DFT results

GaIn3AlN5 (R3m) | SevenNet-0 (machine-learned potential) | Hill-averaged shear modulus G$_H$ 59.67 GPa | Hill-averaged Young's modulus 156.5 GPa | elastic tensor component C$_{11}$ 229.9 GPa | elastic tensor component C$_{12}$ 95.58 GPa | elastic tensor component C$_{13}$ 79.34 GPa | elastic tensor component C$_{33}$ 280.5 GPa
GaAsO4 (C2221) | SevenNet-l3i5+D3(BJ) (machine-learned potential) | Hill-averaged shear modulus G$_H$ 18.63 GPa | Hill-averaged Young's modulus 43.21 GPa | Poisson's ratio (Hill) 0.159 | aggregate compressional wave velocity V$_P$ 3.407 km s⁻¹ | aggregate shear-wave velocity V$_S$ 2.168 km s⁻¹ | Debye temperature derived from elastic moduli 290.6 K
Mn1 Ni1 Pt6 (P4/mmm, tetragonal) | PET-OMat-S (machine-learned potential) | Hill-averaged shear modulus G$_H$ 70.11 GPa | Hill-averaged Young's modulus 187.7 GPa | elastic tensor component C$_{11}$ 259.1 GPa | elastic tensor component C$_{12}$ 168.2 GPa | elastic tensor component C$_{13}$ 159.9 GPa | elastic tensor component C$_{33}$ 253.5 GPa
C1 Ta1 V2 (Cmcm, orthorhombic) | MACE-MPA-0 (machine-learned potential) | Hill-averaged shear modulus G$_H$ 80.57 GPa | Hill-averaged Young's modulus 215.3 GPa | Poisson's ratio (Hill) 0.336 | aggregate compressional wave velocity V$_P$ 5.657 km s⁻¹ | aggregate shear-wave velocity V$_S$ 2.809 km s⁻¹ | Debye temperature derived from elastic moduli 410.1 K
rubidium hexafluorouranate(IV) (P$\bar{6}$2m) | PBEsol | Hill-averaged shear modulus G$_H$ 20.33 GPa | Hill-averaged Young's modulus 53.34 GPa | elastic tensor component C$_{11}$ 72.66 GPa | elastic tensor component C$_{12}$ 36.46 GPa | elastic tensor component C$_{13}$ 22.81 GPa | elastic tensor component C$_{33}$ 121.0 GPa
ordered In$_{0.5}$Ga$_{0.5}$Te (P3m1, trigonal) | rev-vdW-DF2 | Hill-averaged shear modulus G$_H$ 13.88 GPa | Hill-averaged Young's modulus 34.59 GPa | elastic tensor component C$_{11}$ 55.43 GPa | elastic tensor component C$_{12}$ 16.83 GPa | elastic tensor component C$_{13}$ 11.21 GPa | elastic tensor component C$_{33}$ 28.01 GPa
Sr3SnS (Pm-3m) | LDA | Hill-averaged shear modulus G$_H$ 26.42 GPa | Hill-averaged Young's modulus 65.02 GPa | elastic tensor component C$_{11}$ 103.7 GPa | elastic tensor component C$_{12}$ 8.45 GPa | elastic tensor component C$_{44}$ 17.42 GPa | Poisson's ratio (Hill) 0.230
Rh1 S2 Tl1 (R3m, rhombohedral) | BEEF-vdW | Hill-averaged shear modulus G$_H$ 23.98 GPa | Hill-averaged Young's modulus 63.69 GPa | elastic tensor component C$_{11}$ 116.6 GPa | elastic tensor component C$_{12}$ 44.98 GPa | elastic tensor component C$_{13}$ 39.97 GPa | elastic tensor component C$_{33}$ 81.47 GPa
Al5 Co1 Ru5 Ti1 (I-4m2, tetragonal) | PET-OMat-S (machine-learned potential) | Hill-averaged shear modulus G$_H$ 98.03 GPa | Hill-averaged Young's modulus 251.5 GPa | elastic tensor component C$_{11}$ 324.3 GPa | elastic tensor component C$_{12}$ 112.4 GPa | elastic tensor component C$_{13}$ 136.9 GPa | elastic tensor component C$_{33}$ 316.4 GPa
AuCu3-type UPb$_3$ (Pm-3m, cubic) | SevenNet-0 (machine-learned potential) | Hill-averaged shear modulus G$_H$ 14.71 GPa | Hill-averaged Young's modulus 40.78 GPa | Poisson's ratio (Hill) 0.386 | aggregate compressional wave velocity V$_P$ 2.507 km s⁻¹ | aggregate shear-wave velocity V$_S$ 1.081 km s⁻¹ | Debye temperature derived from elastic moduli 119.3 K
Al2 N1 P1 (Pmn2$_1$, orthorhombic) | PBEsol | Hill-averaged shear modulus G$_H$ 51.79 GPa | Hill-averaged Young's modulus 135.7 GPa | Poisson's ratio (Hill) 0.310 | H$_V$ (empirical estimate) 7.820 GPa | aggregate compressional wave velocity V$_P$ 8.174 km s⁻¹ | aggregate shear-wave velocity V$_S$ 4.286 km s⁻¹
La3LuCo4Sn2 (Amm2) | PET-OMat-S (machine-learned potential) | Hill-averaged shear modulus G$_H$ 32.09 GPa | Hill-averaged Young's modulus 83.16 GPa | Poisson's ratio (Hill) 0.296 | aggregate compressional wave velocity V$_P$ 3.674 km s⁻¹ | aggregate shear-wave velocity V$_S$ 1.979 km s⁻¹ | Debye temperature derived from elastic moduli 236.2 K
Ni5ZnAl2 (Cmmm) | PET-OMat-S (machine-learned potential) | Hill-averaged shear modulus G$_H$ 81.73 GPa | Hill-averaged Young's modulus 211.3 GPa | Poisson's ratio (Hill) 0.293 | aggregate compressional wave velocity V$_P$ 6.144 km s⁻¹ | aggregate shear-wave velocity V$_S$ 3.325 km s⁻¹ | Debye temperature derived from elastic moduli 488.2 K
Nb2CrSi6 (C222) | MACE-MPA-0 (machine-learned potential) | Hill-averaged shear modulus G$_H$ 143.5 GPa | Hill-averaged Young's modulus 349.8 GPa | Poisson's ratio (Hill) 0.219 | aggregate compressional wave velocity V$_P$ 8.584 km s⁻¹ | aggregate shear-wave velocity V$_S$ 5.149 km s⁻¹ | Debye temperature derived from elastic moduli 706.1 K
SrTiIrAl (F-43m) | vdW-DF-cx | Hill-averaged shear modulus G$_H$ 11.03 GPa | Hill-averaged Young's modulus 32.06 GPa | elastic tensor component C$_{11}$ 170.8 GPa | elastic tensor component C$_{12}$ 87.55 GPa | elastic tensor component C$_{44}$ 2.45 GPa
C$_6$H$_4$ClBi$_3$ (P-1, triclinic) | PET-MAD-S 1.6+D3(BJ) (machine-learned potential) | Hill-averaged shear modulus G$_H$ 5.32 GPa | Hill-averaged Young's modulus 14.02 GPa | Poisson's ratio (Hill) 0.319
Na3 Sb1 Te4 (I-43m, cubic) | SevenNet-l3i5+D3(BJ) (machine-learned potential) | Hill-averaged shear modulus G$_H$ 1.24 GPa | Hill-averaged Young's modulus 3.62 GPa | elastic tensor component C$_{11}$ 17.86 GPa | elastic tensor component C$_{12}$ 12.58 GPa | elastic tensor component C$_{44}$ 0.71 GPa | Poisson's ratio (Hill) 0.458
Ag2 Au7 (P-31m, trigonal) | EAM (force field) | Hill-averaged shear modulus G$_H$ 30.72 GPa | Hill-averaged Young's modulus 86.38 GPa | elastic tensor component C$_{11}$ 205.6 GPa | elastic tensor component C$_{12}$ 132.6 GPa | elastic tensor component C$_{13}$ 121.7 GPa | elastic tensor component C$_{33}$ 216.2 GPa
Co1 Ir2 V1 (Pmmn, orthorhombic) | PET-OMat-S (machine-learned potential) | Hill-averaged shear modulus G$_H$ 125.8 GPa | Hill-averaged Young's modulus 326.4 GPa | Poisson's ratio (Hill) 0.297 | aggregate compressional wave velocity V$_P$ 5.281 km s⁻¹ | aggregate shear-wave velocity V$_S$ 2.836 km s⁻¹ | Debye temperature derived from elastic moduli 399.8 K
Ag4 Al3 Cu1 (P2/m, monoclinic) | SevenNet-0 (machine-learned potential) | Hill-averaged shear modulus G$_H$ 12.44 GPa | Hill-averaged Young's modulus 35.76 GPa | Poisson's ratio (Hill) 0.437 | aggregate compressional wave velocity V$_P$ 3.893 km s⁻¹ | aggregate shear-wave velocity V$_S$ 1.301 km s⁻¹ | Debye temperature derived from elastic moduli 173.9 K
CsPbH (P21/m) | PET-MAD-S 1.6 (machine-learned potential) | Hill-averaged shear modulus G$_H$ 7.36 GPa | Hill-averaged Young's modulus 17.84 GPa | Poisson's ratio (Hill) 0.212 | aggregate compressional wave velocity V$_P$ 1.957 km s⁻¹ | aggregate shear-wave velocity V$_S$ 1.183 km s⁻¹ | Debye temperature derived from elastic moduli 118.0 K
Ca1 Pd2 Sn2 Y1 (P-3m1, trigonal) | PET-MAD-S 1.6 (machine-learned potential) | Hill-averaged shear modulus G$_H$ 34.47 GPa | Hill-averaged Young's modulus 86.82 GPa | elastic tensor component C$_{11}$ 157.9 GPa | elastic tensor component C$_{12}$ 77.72 GPa | elastic tensor component C$_{13}$ 28.06 GPa | elastic tensor component C$_{33}$ 55.83 GPa
Co2Pd2Si (Cmmm) | PET-OMat-S (machine-learned potential) | Hill-averaged shear modulus G$_H$ 48.06 GPa | Hill-averaged Young's modulus 130.7 GPa | Poisson's ratio (Hill) 0.360 | aggregate compressional wave velocity V$_P$ 5.034 km s⁻¹ | aggregate shear-wave velocity V$_S$ 2.356 km s⁻¹ | Debye temperature derived from elastic moduli 329.5 K
Mg3 S2 Se1 (R3m, rhombohedral) | PET-OMat-S (machine-learned potential) | Hill-averaged shear modulus G$_H$ 17.30 GPa | Hill-averaged Young's modulus 46.57 GPa | elastic tensor component C$_{11}$ 75.84 GPa | elastic tensor component C$_{12}$ 41.63 GPa | elastic tensor component C$_{13}$ 34.80 GPa | elastic tensor component C$_{33}$ 79.15 GPa